* dried a-SiO$_{2}$ with strained, exposed Si atoms and 1.4 free OH groups per nm², reacted MoOCl4 (inserted into a surface Si-O bond), θ = 0.69 nm⁻²: r2SCAN on r2SCAN+rVV10 geometries (remark: one small patch, and a learned potential made the glass; the surface is metastable, as it has a lower form; other products may be lower) ΔE$_{vac}$ relative to the adsorbate-free surface 0.22 eV
* Si(100)-(2×1), with one Cl on each dimer atom, reacted Zr(NMe2)4 (split into C6H18ClN3Zr (with Cl from the slab, with no bond to the surface) and C2H6N (on Si)), coverage 0.85 per nm²: r2SCAN on r2SCAN+rVV10 geometries (remark: other products may be lower) ΔE$_{vac}$ relative to the adsorbate-free surface -0.90 eV
* amorphous Al$_{2}$O$_{3}$ surface at a coverage of 7.2 F atoms per nm², intact adsorbed N2O, θ = 0.90 nm⁻²: r2SCAN on r2SCAN+rVV10 geometries (remark: one small patch, and a learned potential made the glass; the surface is metastable, as it has a lower form) ΔE$_{vac}$ relative to the adsorbate-free surface -0.59 eV